First-principles data

zinc-blende AlAs, diffusion of arsenic-site sulfur via arsenic vacancies, q = -2
functional: RPA+ on r2SCAN's orbitals
remark: this method missed its lab check
E_m (3D): 2.86 eV

Hf2Al3 (Fdd2), neutral Al vacancy, site 8a at 0 0 0.13, Al-rich
functional: r2SCAN
formation energy of the unrelaxed defect: 2.81 eV

Ti2SnO6 (P-31m), Fe on Sn's site
functional: r2SCAN with HSE06 band edges
remark: further charges may be stable
unpaired-electron count n_unp at a net charge of -1: 5
unpaired-electron count n_unp at a net charge of -2: 4

PbTaS2 (P63/mmc), (10-11) surface, ending in half a plane of S over S and Ta
functional: r2SCAN
work function Φ: 4.3 eV